Within mBEEF, AsAuO4 (I-4, no. 82) (remark: doubtful) is found to have a mean electron mass of 2.93 m_e. NaZrPO5 (C2/c) was studied in r²SCAN, where its mean electron mass equals 1.44 m_e. CaMo2O8Sr (I-4, no. 82) was studied in r²SCAN, where its mean electron mass equals 2.73 m_e. LiBa2CuAs2 (P-6m2) was studied in HSE (remark: doubtful), where its mean electron mass equals 0.65 m_e. Within GLLB-SC, PdSeSr2 (R-3m, no. 166) is found to have a mean electron mass of 0.27 m_e. InZnF3 (Pm-3m) was studied in GGA-PBEsol, where its mean electron mass equals 0.47 m_e. Pb3SSeTe3Zn2 (Cm, no. 8) was studied in TASK (remark: doubtful), where its mean electron mass equals 0.29 m_e. AlGeO8Sc3 (Cm, no. 8) was studied in r²SCAN (remark: doubtful), where its mean electron mass equals 0.90 m_e. Cl6CsLi2Rh (R-3, no. 148) was studied in GGA-PBEsol (remark: doubtful), where its mean electron mass equals 2.37 m_e. Ba3GeS2O3 (R3m) was studied in r2SCAN+D3(BJ), where its mean electron mass equals 0.46 m_e. Within mBEEF, C4GeSi4Sn (I-4, no. 82) is found to have a mean electron mass of 0.29 m_e. Cl6Cs2InK (R-3, no. 148) was studied in vdW-DF3-opt1, where its mean electron mass equals 0.57 m_e. Rb2Ca2SbBi (P4mm) was studied in GGA-PBEsol, where its mean electron mass equals 0.19 m_e. Sb2OSeS (P1) was studied in GGA-PBEsol, where its mean electron mass equals 0.14 m_e. As3CdMgSbSi2 (P1, no. 1) was studied in r²SCAN, where its mean electron mass equals 0.16 m_e. Bi3Ca2Cd2K4Sb (Fmm2, no. 42) was studied in HISS, where its mean electron mass equals 0.10 m_e.